Computed values

Co in P63/mmc, free-standing 1.52 nm diameter [2-1-10] nanowire, 43 atoms per repeat; r²SCAN on rescaled PBEsol geometries (remark: this method missed its lab check on elements' work functions); work function: 4.65 eV
tantalum carbide (TaC) in Fm3̄m, cubic, isolated 1.93 nm thick (111) slab, 15 atomic planes, top and bottom surfaces terminated by tantalum; r2SCAN meta-GGA (remark: this method missed its lab check on elements' work functions); work function: 4.86 eV
BH* on Ir(100), slab area 1.19 × 10⁻¹⁴ cm² per cell; rev-vdW-DF2 (remark: at best metastable in rev-vdW-DF2); work function (23.5 per nm²): 4.33 eV; mean Bader charge per adsorbate (23.5 per nm²): 0.18 e
rhodium silicide (RhSi) in Pnma, orthorhombic, free-standing [100] nanowire (d = 0.79 nm), 20 atoms/cell, cell formula Rh₁₀Si₁₀; PBEsol on rescaled r²SCAN geometries (remark: this method missed its lab check on elements' work functions; partly reconstructed from the ideal cut; counted from a Fermi level inside its gap); work function: 4.71 eV
Pt in Fm3̄m, cubic, isolated 1.13 nm thick (111) slab, slab of 5 atomic layers, ordered N adlayer (7.5 atoms/nm²) on the top surface; r²SCAN on rescaled PBEsol geometries (remark: this method missed its lab check on elements' work functions); work function (mean of the top and bottom faces): 6.05 eV
initially bare Au(100), after adsorbing 5.9 I per nm², 1.34 nm² cell; rev-vdW-DF2//r²SCAN+rVV10 (remark: r2SCAN+rVV10 missed its lab check on level shifts); work function: 5.32 eV; change in work function from the unmodified surface: 0.02 eV
H-adsorbed Ag(111) (θ = 3.5 H/nm², initially adsorbate-free surface), periodic surface cell, 0.86 nm² in area; r²SCAN+rVV10 (remark: this method missed its lab check on level shifts); work function: 4.58 eV; change in work function from the unmodified surface: 0.08 eV
NH₂ adlayer on the Al-terminated NiAl(100) surface, slab area 1.0 × 10⁻¹⁴ cm² per cell; rev-vdW-DF2 (remark: at best metastable in rev-vdW-DF2; a forced packing, past saturation); work function (14.1 per nm²): 2.50 eV; mean Bader charge per adsorbate (14.1 per nm²): -0.85 e
Pd-Al compound Pd₂Al₃ in P3̄m1, trigonal, free-standing [101̄0] nanowire (d = 1.03 nm), 38 atoms/cell, cell formula Al₂₂Pd₁₆; r2SCAN meta-GGA (remark: this method missed its lab check on elements' work functions); work function: 4.39 eV
iridium silicide (IrSi) in Pnma, orthorhombic, free-standing [010] nanowire (d = 1.33 nm), 32 atoms/cell, cell formula Ir₁₆Si₁₆; RPBE on rescaled r²SCAN geometries (remark: this method missed its lab check on elements' work functions); work function: 4.54 eV
F-adsorbed Rh(100) (θ = 13.9 F/nm², initially adsorbate-free surface), periodic surface cell, 1.15 nm² in area; r²SCAN+rVV10 (remark: its electronic state is in doubt; this method missed its lab check on level shifts); work function: 7.61 eV; change in work function from the unmodified surface: 2.41 eV
Ru in P6₃/mmc, hexagonal, isolated 0.68 nm thick (112̄0) slab, slab of 5 atomic layers, ordered Cl adlayer (5 atoms/nm²) on the top surface; r2SCAN meta-GGA (remark: this method missed its lab check on elements' work functions; magnetic here, unlike the bulk, perhaps spuriously); work function (mean of the top and bottom faces): 4.90 eV
Re in P6₃/mmc, hexagonal, free-standing [101̄0] nanowire (d = 0.77 nm), 15 atoms in one repeat length; r2SCAN meta-GGA (remark: this method missed its lab check on elements' work functions); work function: 4.22 eV
S-adsorbed Al(100) (θ = 6.3 S/nm², initially adsorbate-free surface), periodic surface cell, 1.27 nm² in area; RPBE//r²SCAN+rVV10 (remark: a rebuilt layer, which a real surface needn't reach; r2SCAN+rVV10 missed its lab check on level shifts); work function: 4.67 eV; change in work function from the unmodified surface: 0.43 eV
initially bare Mo(100), after adsorbing 5.1 Br per nm², 0.79 nm² cell; r²SCAN+rVV10 (remark: r2SCAN+rVV10's magnetism here may be an artefact; this method missed its lab check on level shifts); work function: 4.58 eV; change in work function from the unmodified surface: 0.42 eV
Cl-adsorbed Pd(100) (θ = 6.6 Cl/nm², initially adsorbate-free surface), periodic surface cell, 1.21 nm² in area; rev-vdW-DF2//r²SCAN+rVV10 (remark: its electronic state is in doubt; r2SCAN+rVV10 missed its lab check on level shifts; r2SCAN+rVV10's magnetism here may be an artefact); work function: 5.71 eV; change in work function from the unmodified surface: 0.33 eV
Al-Ti compound Al₃Ti in I4/mmm, tetragonal, free-standing [100] nanowire (d = 1.02 nm), Al3Ti-type (D022), 20 atoms per axial period, composition Al₁₅Ti₅; PBEsol on rescaled r²SCAN geometries (remark: this method missed its lab check on elements' work functions); work function: 4.03 eV